Calculated properties

crystal; space group; theory; remark; result
K2YO6Cl; Fm-3m; SCAN+rVV10; -; E_f -1.34 eV per atom
Cu2GaBTe2Se2; C2; HSE06; -; "mean Se NN distance 2.092 angstrom; mean Te NN distance 2.274 angstrom"
In3As2Sb; P31m; PBEsol; without LO-TO splitting; highest optical phonon frequency at Γ 219 cm⁻¹
IrAg2Cu3; P2/m; PBEsol; -; cell volume per atom 13.6 Å³/atom